HfO2 (space group P42/nmc) (-0.8% biaxial strain in the (001) plane) was studied in PBE, where its energy relative to the unstrained cell equals 2.746 meV/atom and its mean in-plane stress, positive in tension equals -4.694 GPa.
Within PBEsol, TaNbP<sub>2</sub> (space group Pc, #7) ((001) in-plane biaxial strain of -1%) is found to have an energy relative to the unstrained cell of 3.954 meV/atom and a mean in-plane stress, positive in tension of -4.179 GPa.
Within SevenNet-l3i5 (machine-learned potential), ScPb2SbO6 (space group Fm-3m) (+4.5% biaxial strain in the (001) plane) is found to have an energy relative to the unstrained cell of 42.74 meV/atom and a mean in-plane stress, positive in tension of 10.19 GPa.
Within r²SCAN+D3(BJ), In3GaSe2S2 (space group R3m) (+2.4% biaxial strain in the (0001) plane) is found to have an energy relative to the unstrained cell of 8.824 meV/atom and a mean in-plane stress, positive in tension of 2.153 GPa.
W<sub>2</sub>Si<sub>3</sub>Ge (space group Amm2, #38) ((001) in-plane biaxial strain of +2.4%) was studied in PET-MAD-S 1.6 (machine-learned potential), where its energy relative to the unstrained cell equals 19.86 meV/atom and its mean in-plane stress, positive in tension equals 9.302 GPa.
Within PBEsol, Sn<sub>4</sub>Ge<sub>4</sub>SeTe<sub>7</sub> (space group Cm, #8) ((100) in-plane biaxial strain of -1.5%) is found to have an energy relative to the unstrained cell of 2.886 meV/atom and a mean in-plane stress, positive in tension of -1.077 GPa.
Mg3Al2N4 (space group C2/c) (-3% uniaxial strain along [001]) was studied in PBE, where its energy relative to the unstrained cell equals 4.528 meV/atom and its uniaxial stress, positive in tension equals -3.921 GPa.
Mg<sub>14</sub>AlSb (space group P-6m2, #187) ((10-10) in-plane biaxial strain of -3.6%) was studied in PBE (remark: doubtful), where its energy relative to the unstrained cell equals 13.98 meV/atom.
Within PBEsol+D3, an ultrathin sheet of CdI<sub>2</sub> (strained -1.5% along both in-plane axes) is found to have an energy relative to the unstrained cell of 3.229 meV/atom and a mean in-plane stress, positive in tension of -0.714 N/m.
Within PET-OMat-S (machine-learned potential), SrBaTi<sub>2</sub>O<sub>6</sub> (space group P4/mmm, #123) ((001) in-plane biaxial strain of +2%) is found to have an energy relative to the unstrained cell of 9.615 meV/atom and a mean in-plane stress, positive in tension of 5.828 GPa.
Within PBE, ScInGa<sub>2</sub>O<sub>6</sub> (space group R3, #146) ((0001) in-plane biaxial strain of +2%) is found to have an energy relative to the unstrained cell of 9.602 meV/atom, a mean in-plane stress, positive in tension of 6.934 GPa and a hole mass (harmonic mean over directions) of 2.869 m_e.
ScFeGe (space group P-62m) (-1% biaxial strain in the (10-10) plane) was studied in PET-OMat-S (machine-learned potential), where its energy relative to the unstrained cell equals 1.797 meV/atom and its mean in-plane stress, positive in tension equals -1.764 GPa.
Within PBE, MgZnO2 (space group R3m) (+2% biaxial strain in the (10-10) plane, other dimensions held) is found to have an energy relative to the unstrained cell of 7.933 meV/atom and a mean in-plane stress, positive in tension of 5.225 GPa.
Within PET-OMat-S+D3(BJ) (machine-learned potential), AlGa<sub>3</sub>B<sub>4</sub>N<sub>4</sub>P<sub>4</sub> (space group P-6m2, #187) ((0001) in-plane biaxial strain of +2%) is found to have an energy relative to the unstrained cell of 19.55 meV/atom and a mean in-plane stress, positive in tension of 10.34 GPa.
Within PBE+U, cubic SrTiO<sub>3</sub> (space group Pm-3m, #221) (under uniaxial strain of +2.4% in the [111] direction) is found to have an energy relative to the unstrained cell of 5.586 meV/atom and a uniaxial stress, positive in tension of 6.122 GPa.
Within CHGNet 0.3.0 (machine-learned potential), In2GaAlSe6 (space group R3) (+1% uniaxial strain along [0001]) is found to have an energy relative to the unstrained cell of 0.203 meV/atom and a uniaxial stress, positive in tension of 0.261 GPa.
Within PET-OMat-S (machine-learned potential), an ultrathin sheet of MoSe<sub>2</sub> (uniaxial strain ε<sub>yy</sub> = +1.2%, y in-plane and ⊥ shortest lattice vector) is found to have an energy relative to the unstrained cell of 1.167 meV/atom and a uniaxial stress, positive in tension of 1.029 N/m.
Within LDA, Al<sub>2</sub>PSb (space group R3m, #160) ((0001) in-plane biaxial strain of +0.5%) is found to have an energy relative to the unstrained cell of 0.569 meV/atom and a mean in-plane stress, positive in tension of 0.743 GPa.
Ge<sub>5</sub>Si<sub>3</sub> (space group P3m1, #156) (under uniaxial strain of +1.2% in the [1-100] direction) was studied in GFN1-xTB (tight binding), where its energy relative to the unstrained cell equals 1.071 meV/atom and its uniaxial stress, positive in tension equals 1.225 GPa.
Pb2ZrTiO6 (space group I4/m) (-1.6% biaxial strain in the (001) plane) was studied in PBEsol, where its energy relative to the unstrained cell equals 6.466 meV/atom and its mean in-plane stress, positive in tension equals -4.774 GPa.
Al2AsSb (space group R3m) (+1% uniaxial strain along [11-20]) was studied in PBE, where its energy relative to the unstrained cell equals 0.688 meV/atom and its uniaxial stress, positive in tension equals 0.841 GPa.
Pb<sub>2</sub>GeSe<sub>3</sub> (space group P-3m1, #164) (+1% (10-10) biaxial strain, out-of-plane dimension fixed) was studied in PBE, where its energy relative to the unstrained cell equals 2.044 meV/atom and its mean in-plane stress, positive in tension equals 1.153 GPa.
Within SevenNet-l3i5 (machine-learned potential), t-Te (under uniaxial strain of +0.8% in the [1-100] direction) is found to have an energy relative to the unstrained cell of 0.055 meV/atom and a uniaxial stress, positive in tension of 0.056 GPa.
Within optB88-vdW, TiGeO4 (space group Cmmm) (-0.8% biaxial strain in the (001) plane) is found to have an energy relative to the unstrained cell of 1.491 meV/atom and a mean in-plane stress, positive in tension of -2.942 GPa.